DFT results

With r²SCAN with HSE06 band edges, we obtain for YSe/3C-SiC (110) (remark: this method failed its lab check) an electron injection barrier of 0.68 eV and a hole injection barrier of 1.54 eV.

With r²SCAN+rVV10, we obtain for TiC (100) [Fm-3m]/InGaZnO4 (11-20) [R3m] (remark: this method failed a lab check: work of separation) a W_sep of 1.67 J/m^2.

With r²SCAN+rVV10, we obtain for I4/mmm MoSi2(001) on Pnma YScO3(001) a d_min (film–substrate) of 1.69 Å and a potential step due to the interface dipole of 1.78 eV.

With a dielectric-dependent hybrid+SOC, we obtain for the junction between β-Al1.25In0.5Ga0.25O3 and β-Al0.5In0.25Ga1.25O3 on β-Al0.5In0.25Ga1.25O3(010) (remark: this method failed a lab check: barrier for holes) a valence band offset E_v(β-Al1.25In0.5Ga0.25O3) − E_v(β-Al0.5In0.25Ga1.25O3) of -0.236 eV.

Calculations on Hg3S2Cl2 (100) [I2_13]/TbNiSb (100) [F-43m] with r²SCAN+rVV10 with HSE06 band edges (remark: 4f levels left out) yield a valence band offset E_v(Hg3S2Cl2) − E_v(TbNiSb) of -2.24 eV and a conduction band offset E_c(Hg3S2Cl2) − E_c(TbNiSb) of 0.39 eV.

With r²SCAN+rVV10 with HSE06 band edges, we obtain for NiGe (001) [Pnma] on Sc2Si2O7 (010) [C2/m] (remark: this method failed a lab check: a barrier's change between two metals on one substrate) an electron injection barrier of 2.23 eV and a hole injection barrier of 4.16 eV.

With r²SCAN+rVV10, we obtain for Pbam Ca2SnO4(010) on I-42d AgGaSe2(101) a W_sep of 0.88 J/m^2, a d_min (film–substrate) of 2.12 Å and a potential step due to the interface dipole of -2.34 eV.

With r²SCAN with HSE06 band edges, we obtain for MoRh3/O-terminated diamond (111) (remark: this method failed its lab check) an electron injection barrier of 3.70 eV and a hole injection barrier of 1.60 eV.

With r²SCAN with HSE06 band edges, we obtain for NbB2/BAs (001) (remark: this method failed a lab check: a barrier's change between two contacts on one III–V crystal; this method failed a lab check: a barrier's change between two nitrides or other such compounds on Si or Ge) an electron injection barrier of 1.29 eV and a hole injection barrier of 0.47 eV.

Calculations on the junction between In0.25Al0.25Ga0.5As and In0.125Ga0.875P on GaAs(001) with HSE06+SOC yield a conduction band offset E_c(In0.125Ga0.875P) − E_c(In0.25Al0.25Ga0.5As) of 0.086 eV, a valence band offset E_v(In0.25Al0.25Ga0.5As) − E_v(In0.125Ga0.875P) of 0.279 eV, a theoretical band gap E_g of In0.25Al0.25Ga0.5As of 1.382 eV and a theoretical band gap E_g of In0.125Ga0.875P of 1.747 eV.

With r²SCAN, we obtain for the a-HfO2–MgRu interface (remark: a learned potential made the glass; this method failed a lab check: effective work function on HfO₂) an EWF of 3.351 eV.

Calculations on PdCoO2 (0001) [R-3m] on CaO (100) [Fm-3m] with r²SCAN+rVV10 with HSE06 band edges (remark: this method failed a lab check: a barrier's change between two metals on one substrate) yield an electron injection barrier of 2.00 eV and a hole injection barrier of 3.31 eV.

With HSE06+SOC, we obtain for the junction between CdS0.5Te0.5 and InAs0.6875Sb0.3125 on CdS0.5Te0.5(110) (remark: a layer has next to no gap; this method failed a lab check: barrier for electrons) a conduction band offset E_c(InAs0.6875Sb0.3125) − E_c(CdS0.5Te0.5) of -0.541 eV.

With HSE06, we obtain for AlP (110) [F-43m]/ZnSe (110) [F-43m] a valence band offset E_v(AlP) − E_v(ZnSe) of -0.11 eV.

With r²SCAN+rVV10, we obtain for bilayer TiCl2 (remark: this method failed a lab check: normal stiffness) a normal interface stiffness (K_nn) of 45.7 GPa/nm.

Calculations on InP3 on GaN(10-10) with r²SCAN with HSE06 band edges (remark: this method failed its lab check) yield an electron injection barrier of 0.48 eV and a hole injection barrier of 2.67 eV.

With r²SCAN+rVV10, we obtain for AlInP2 (112) [P-4m2] [zincblende (110)]/BAs (110) [F-43m] a W_sep of 1.28 J/m^2, a d_min (film–substrate) of 1.98 Å and a potential step due to the interface dipole of -0.06 eV.

Calculations on V (110) [Im-3m]/Mg2SiO4 (100) [Pnma] with r²SCAN+rVV10 (remark: this method failed a lab check: work of separation) yield a W_sep of 1.34 J/m^2.

Calculations on RuO2 (110) [P4_2/mnm]/TmMg (110) [Pm-3m] with r²SCAN+rVV10 yield a W_sep of 5.82 J/m^2, a d_min (film–substrate) of 1.99 Å and a Φ(RuO2) − Φ(TmMg) of 1.66 eV.

With dielectric-dependent PBE0, we obtain for the a-Ta0.6Y0.4O2.1–1L-MoTe2 interface (remark: a learned potential made the glass; this method failed its lab check) a theoretical forbidden gap width of the dielectric of 5.757 eV.

Calculations on RuAl(110) on TaC(001) (rock salt structure) with r²SCAN+rVV10 yield a W_sep of 3.22 J/m^2, a work of adhesion (lesser of the work of separation and twice the metal surface energy) of 3.22 J/m^2, a θ_c of 79 deg and a separation between the metal and substrate slabs of 1.69 Å.

With r²SCAN+rVV10, we obtain for the Co (0001)/bixbyite-type Y2O3 (110) interface a separation between the metal and substrate slabs of 2.03 Å.

Calculations on F-43m GaSb(110) on I-42d CuGaTe2(110) with r²SCAN+rVV10 (remark: this method missed its lab check) yield a conduction band offset E_c(GaSb) − E_c(CuGaTe2) of -0.17 eV.

With r²SCAN, we obtain for Cr3Si/c-BN (110) an interface energy per unit area of 4.28 J/m^2.

Calculations on ZrTe (10-10) [P-6m2] on ZnAl2Te4 (100) [I-4] with r²SCAN+rVV10 with HSE06 band edges (remark: this method failed a lab check: a barrier's change between two metals on one substrate) yield an electron injection barrier of 0.61 eV and a hole injection barrier of 1.58 eV.

Calculations on Hf3Te2 (001) [I4/mmm] on CuGaS2 (101) [I-42d] with r²SCAN+rVV10 with HSE06 band edges (remark: this method failed a lab check: a barrier's change between two metals on one substrate) yield an electron injection barrier of 0.75 eV and a hole injection barrier of 1.44 eV.

With r²SCAN+rVV10 with HSE06 band edges, we obtain for VFeSb (110) [F-43m]/AlInN2 (100) [Pmc2_1] [wurtzite (11-20)] a valence band offset E_v(VFeSb) − E_v(AlInN2) of 1.88 eV and a conduction band offset E_c(VFeSb) − E_c(AlInN2) of 0.81 eV.

Calculations on TaTe2/β-Ga2O3 (001) with r²SCAN yield an interface energy per unit area of 1.06 J/m^2.

Calculations on TiN(111) contact to Si(111) with phosphorus substituted for silicon at the interface (1.95 × 10¹⁴ atoms per square centimeter) with HSE06 (remark: an idealized interface; the same calculation in r2SCAN failed its lab check) yield a ΔΦ_Bn (doped − undoped) of -0.07 eV.

With r²SCAN+rVV10, we obtain for Cu6Sn5 (100) [C2/c]/ZnAl2S4 (110) [Fd-3m] (remark: this method failed a lab check: work of separation) a W_sep of 0.88 J/m^2.

With HSE06, we obtain for AgGaS2 (101) [I-42d]/CuInS2 (101) [I-42d] (remark: not checked against measurements) a valence band offset E_v(AgGaS2) − E_v(CuInS2) of -0.62 eV and a conduction band offset E_c(AgGaS2) − E_c(CuInS2) of 0.47 eV.

With r²SCAN+rVV10, we obtain for P-3m1 PtTe2(0001) on P63/mmc Ru(0001) a W_sep of 2.11 J/m^2, a d_min (film–substrate) of 2.57 Å and a Φ(PtTe2) − Φ(Ru) of -0.66 eV.